DFT results

elementary step SiH3N(C(CH3)(NCH3))(CH3)* → SiH2N(C(CH3)(NCH3))(CH3)* + H* on the (111) surface of copper by RPBE//rev-vdW-DF2 (remark: it probably has a faster way to split) → transition-state energy relative to the gas-phase reactant 0.84 eV
Sn on Ge's site in free-standing monolayer GeS (puckered) by rev-vdW-DF2 (remark: a lower bound, as the guest's own compounds aren't counted; not checked against measurements) → formation enthalpy of the neutral defect, ΔHf(q = 0), Ge-rich, Sn chemical potential set by α-Sn -0.33 eV, formation enthalpy of the neutral defect, ΔHf(q = 0), S-rich, Sn chemical potential set by α-Sn -0.79 eV
a-SiO2 slab with 4.1 surface OH per nm², reaction O-H* + B2H6 → O-BH2* + BH3* + H2 (with further changes of bonds), 1.45 nm² cell by rev-vdW-DF2//r2SCAN+rVV10 (remark: not checked against measurements; one patch of a glass that a learned potential made; other bonds change too; the slab has a lower form) → ΔE_rxn (separated reactants → adsorbed products) -0.12 eV, reaction energy between isolated reactants and isolated products 0.05 eV, energy cost of desorbing the volatile by-product 0.17 eV
a-Ta2O5 slab with 4.7 surface OH per nm², reaction O-H* + MoO2Br2 → O-MoOBr2(OH)*, 1.27 nm² cell by HSE06-D3(BJ)//r2SCAN+rVV10 (remark: not checked against measurements; one patch of a glass that a learned potential made; other bonds change too; the slab has a lower form) → reaction energy from the separated reactants to the adsorbed products, with the surface annealed -1.71 eV
a-InGaZnO4 (cooling rate 270 K/ps), O atom (bonded to 3 Ga; 3.04 Å from the defect) at an O vacancy holding two H (charge 0; as two H on metals; the missing O was bonded to 3 Zn; nearest metals Zn at 1.6 Å, Zn at 2.1 Å, Zn at 2.3 Å, Zn at 3.1 Å and In at 3.7 Å) by HSE06 on r2SCAN geometries (remark: such values missed their lab check; a learned potential made the glass) → NQCC C_Q for ¹⁷O 5.40 MHz
substrate-free SnO2 film (tetragonal rutile, P42/mnm) with (110) orientation and 4 layers of cations, 2×1 cell, with 2 × (O replaced by 2 F) on each face per 43 Å² cell by one-shot HSE06 on r2SCAN+rVV10 orbitals and geometries (remark: not checked against measurements; a one-shot gap may be too wide; the k-mesh can miss a band edge) → bulk-referenced electron affinity (average of the two surfaces) 7.89 eV
unsupported (110) nanosheet of 10 cation layers taken from cubic rock-salt MgO (Fm-3m), 2×2 cell, with 3 H2O taken up on each face per 50 Å² cell by r2SCAN+rVV10 (remark: not checked against measurements; sensitive to the arrangement of H) → ⟨d_bond⟩ in cation layer 1 from the higher-E_vac face 2.034 angstrom, ⟨d_bond⟩ in cation layer 2 from the higher-E_vac face 2.070 angstrom, ⟨d_bond⟩ in cation layer 3 from the higher-E_vac face 2.095 angstrom, ⟨d_bond⟩ in cation layer 4 from the higher-E_vac face 2.093 angstrom, ⟨d_bond⟩ in cation layer 5 from the higher-E_vac face 2.094 angstrom, ⟨d_bond⟩ in cation layer 6 from the higher-E_vac face 2.094 angstrom
HfO4Zr (#65), Si_Zr center by r2SCAN → number of unpaired electrons per defect of charge +2 0.0, number of unpaired electrons per defect of charge +1 1, number of unpaired electrons per defect of charge 0 0.0
an isolated pair of neutral Zn and Zr atoms, lowest electronic state found, relative to the separate atoms by scalar-relativistic CCSD(T) (remark: not checked against measurements) → E_int at R = 0.4 Å 3627.8 eV, E_int at R = 0.45 Å 2581.2 eV, E_int at R = 0.5 Å 1892.6 eV, E_int at R = 0.6 Å 1047.4 eV, E_int at R = 0.7 Å 571.2 eV, E_int at R = 0.8 Å 330.9 eV
substrate-free HfO2 film with a thickness of 5 cation layers, cut parallel to the (001) plane of the polar Pca21 crystal, polar axis c, bare, faces named by its polarization as cut by HSE06 on r2SCAN+rVV10 geometries (remark: not checked against measurements; the film left that phase as it relaxed, and what it became depends on the search) → slab energy in excess of the bulk crystal divided by the total area of both surfaces 1.499 J/m², energy difference E − Em (m: bulk monoclinic P21/c phase) 562.8 meV per cation, E_vac(P+ face) − E_vac(P− face) -0.03 eV
Si-I, (Zn_Si–Sn_Si) defect complex, charge -1, spin 1/2, about C3v symmetry, nucleus: Si with 4 Si at 2.35 to 2.36 Å, 7.67 Å from the atom with the most spin, mean of 3 alike by PBEsol on HSE06 geometries → atomic spin population (Voronoi partitioning) 0.014 electrons
a-Ga-Zn-O (cation ratio Ga:Zn = 2:1), O atom (bonded to 1 Ga and 2 Zn; to 1 Ga and 3 Zn without the defect; 3.19 Å from the defect) at an O vacancy (charge +2; the missing O was bonded to 1 Ga and 2 Zn; nearest metals Ga at 1.9 Å, Zn at 2.9 Å, Ga at 2.9 Å, Zn at 3.0 Å and Zn at 3.1 Å) by HSE06 on r2SCAN geometries (remark: such values missed their lab check; a learned potential made the glass) → NQCC C_Q for ¹⁷O 4.79 MHz
hydrogenated amorphous silicon (a-Si:H) containing 10% hydrogen (H12Si108 supercell), reaction Si-H + H2 → Si-H + H2 of one molecule with one Si-H bond, at one 1.49 Å bond picked as typical, with the attacked Si bonded to 1 H and 3 Si, and the leaving H to 1 Si by PBE0-D3(BJ) on r2SCAN+rVV10 geometries (remark: barely checked against measurements; a learned potential made the glass; other bonds change too; probably about 0.2 eV too low, to judge by coupled cluster on molecules) → activation energy relative to the molecule's lowest-energy state next to the bond 2.39 eV
SiI3N(CH3)2 adsorbate on TaSi2(10-12), Si-terminated by r2SCAN+rVV10//rev-vdW-DF2 (remark: the same calculation in rev-vdW-DF2 missed its lab check on binding energies) → adsorption free energy in the harmonic approximation at 200 °C and 10 Pa 0.55 eV, adsorption free energy in the harmonic approximation at 300 °C and 10 Pa 0.85 eV, adsorption free energy in the harmonic approximation at 400 °C and 10 Pa 1.15 eV
aqueous-phase Si–O bond scission by H3PO4 + H3O⁺ in the SiO2 model cluster Si(OSiH3)3-OH, 3 further explicit waters, etchant at 1 mol/L, its parts already together, associative path by r2SCAN-D4/SMD//B3LYP-D4 (remark: this method missed its lab check) → Gibbs free energy of activation ΔG‡ at 25 °C for the greatest climb from the reactants or any previously reached minimum 57.9 kJ mol⁻¹, log10 k (Eyring, per bond, k in s⁻¹, 25 °C, 1 M preassociated etchant) 2.7
the gas-phase reaction Hf(N(CH3)2)4 → Hf(N(CH3)2)3(CH3N) + CH3 by a collision-limit estimate on ωB97M-V//PBE0-D3(BJ) with Lindemann falloff (remark: not checked against measurements) → decadic logarithm of the maximum rate coefficient in s⁻¹ at 300 °C in 100 Pa of N2 -12.3
Sr + Os system (two neutral atoms in free space), lowest electronic state found, relative to the separate atoms by scalar-relativistic ωB97M-V (remark: not checked against measurements; lacks spin-orbit coupling, which matters here) → E_int at R = 1.1 Å 140.9 eV, E_int at R = 1.2 Å 87.93 eV, E_int at R = 1.3 Å 54.82 eV, E_int at R = 1.4 Å 33.86 eV, E_int at R = 1.5 Å 20.57 eV, E_int at R = 1.6 Å 12.26 eV
gas-phase oxidative addition of HI to Ru(dmbd)(CO)2 to give RuH(dmbd)I(CO)2, dmbd: 2,3-dimethylbutadiene by ωB97X-D3(BJ) → q(Ru) (Hirshfeld, reactant 1) 0.30 e, I–H bond length (reacting bond, second reactant) 1.61 angstrom, MBO of the reacting I–H bond in reactant 2 0.99, q_Hirshfeld(I) in reactant 2 -0.06 e
Ag (#225), bismuth on the silver sublattice at the γus configuration for (111) slip by 1/6[11-2] by r2SCAN → QTAIM charge of Bi in the site adjacent to the fault plane 0.17 e, d_min(Bi–X) at the site nearest the fault plane, X = any neighboring atom 2.936 angstrom, QTAIM charge of Bi at a site remote from the fault 0.18 e, Bi nearest-neighbour distance far from the fault plane 2.979 angstrom, V_rel (far from the fault) 12.7 Å^3
CInZr2 MAX phase, r2SCAN structure by PBEsol → ballistic-limit conductance per cross-sectional area, current crossing the (0001) plane 0.142 ×10¹⁵ S/m², ballistic-limit conductance per cross-sectional area, current crossing the (10-10) plane 0.418 ×10¹⁵ S/m², ballistic-limit conductance per cross-sectional area, current crossing the (11-20) plane 0.396 ×10¹⁵ S/m², ballistic-limit conductance per cross-sectional area, current crossing the (10-11) plane 0.413 ×10¹⁵ S/m²
aqueous cleavage of the Ga-N bond of Ga(OH)2(H2O)-NHGa(OH)2(H2O) (a cluster model of GaN) by H2O2 (keeping its O-O bond), 3 further explicit waters, etchant at 1 mol/L, a path on which the metal first binds the new group by ωB97M-V/C-PCM//B3LYP-D4 (remark: this method missed its lab check; the change with temperature is unreliable; the metal has fewer neighbors than in many solids, so may react far more easily than its film; the metal may hold too few waters; ωB97M-V's barriers on metals are below measured ones; forms with a further bridge, which can be much lower, were left out) → log10 k (Eyring, per bond, k in s⁻¹, 80 °C, 1 M etchant) 2.9
gas-phase reaction W(OMe)6 + NH3 → W(NH2)(OMe)5 + MeOH by transition-state theory on CCSD(T)//PBE0-D3(BJ) (remark: not checked against measurements; the barrier from the reactants' complex may be much higher) → log10 of the effective first-order rate constant in s⁻¹ for 100 Pa of coreactant at 200 °C -9.0, log10 of the effective first-order rate constant in s⁻¹ for 100 Pa of coreactant at 300 °C -7.2, log10 of the effective first-order rate constant in s⁻¹ for 100 Pa of coreactant at 400 °C -5.9
gaseous ZnCl(OtBu)⁻, doublet, anion of: (tert-butoxo)chlorozinc by ωB97X-D3(BJ) → zero-point vibrational energy 3.425 eV
amorphous AlF3, reaction Al* + 3 F* + 3 SiCl4(g) → Al vacancy + AlCl3(g) + 3 SiFCl3(g) at a top Al atom (originally bonded to 5 F), 1.39 nm² cell by RPBE//r2SCAN+rVV10 (remark: r2SCAN+rVV10 missed its lab check on which materials etch; one site of one small amorphous model) → overall energy of reaction per atom etched 1.66 eV
CH2NH on Al/Rh-terminated RhAl(110) by rev-vdW-DF2 → shortest C–Rh bond length between adsorbate and surface 2.15 angstrom, shortest N–Al bond length between adsorbate and surface 1.91 angstrom, shortest N–Rh bond length between adsorbate and surface 2.21 angstrom, adsorbate C–H bond length 1.10 angstrom, adsorbate C–N bond length 1.46 angstrom, adsorbate N–H bond length 1.03 angstrom
clean, distorted cubic TaN(100) surface, surface N atom (bonded to 4 Ta, and to B of the adsorbate; 0.2 Å above the adsorbate-free surface's top heavy atom) beside reacted B2H6 (rearranged), coverage 0.65 per nm² by RPBE ΔSCF on r2SCAN+rVV10 geometries (remark: its lab check passed, but had no case like this; the thin slab distorts; the surface is metastable, as it has a lower form; the slab is probably too thin, so it may be 0.4 eV off; other products may be lower) → N 1s core-electron binding energy (CEBE) from EF on a scale anchored to one measured line 398.29 eV, ΔBE(N 1s) vs. the substrate peak -0.16 eV
rutile (O2Ti), Li_i center, with the pure elements as reservoirs by r2SCAN with HSE06 band edges (remark: a lower state may be missing; not checked against measurements) → defect formation energy E^f for a mid-gap Fermi level -2.61 eV, stable charge state q at midgap EF 1 e
the aqueous cleavage of the Ge-O bond of Ge(OH)3-OH by HF with H3O⁺, 3 further explicit waters, etchant at 1 mol/L, its parts already together, associative path by ωB97M-V/C-PCM//B3LYP-D4 (remark: this method missed its lab check; in ωB97M-V/SMD it lies below a neighboring minimum, so is no barrier from that side) → Gibbs free energy of the second transition state (H transfer) relative to the separated reactants at 25 °C 11.3 kJ mol⁻¹
N on C's site with added H near the interface of SiO2 on 4H-SiC(11-20), 2.4 Å into the 4H-SiC from interface 1 by HISS (remark: one site in one model; the passivant doesn't stay bonded at the defect; not checked against measurements) → dissociation energy for release of a free H atom, defect charge q = 0 in both initial and final states 3.11 eV, H removal energy referenced to the free atom at EF = (Ec + Ev)/2 of 4H-SiC (positive if bound) 3.06 eV, energy gain on capture of a neutral H atom from vacuum (Fermi level at the 4H-SiC conduction-band minimum, positive if exothermic) 1.84 eV
clean W(100) surface, one impact of a neutral 15 eV He atom, incident along the normal, on a line that passes 1.36 Å from W at the top and 1.23 Å from W 1.5 Å below the top, slab at 0 K, depths below the host's highest atom, negative above it by r2SCAN molecular dynamics (remark: one trajectory, not a mean) → slab kinetic energy at 90 fs 0.37 eV
the aqueous reaction CH3C(O)OOH + GeH2(OH)(GeH3) → CH3COOH + GeH(OH)2(GeH3), undissociated molecules at 1 mol/L in pure water, no explicit solvent by PBE0-D3(BJ)/SMD//B3LYP-D4 (remark: checked against only a few measurements) → Gibbs free energy of reaction at 25 °C -374.4 kJ mol⁻¹
borophosphosilicate glass with a 3:2:14 molar ratio of boron to phosphorus to silicon (model composition Si28B6P4O75), reaction B-O + NH3 → B-NH2 + H-O of one molecule with one B-O bond, mean over 3 typical bonds by r2SCAN on r2SCAN+rVV10 geometries (remark: barely checked against measurements; the glass is a bond-switching model; probably about 0.2 eV too low, to judge by coupled cluster on molecules; at some sites it includes the molecule's move from another atom, where it may react more easily) → activation energy relative to the molecule's lowest-energy state next to the bond 1.72 eV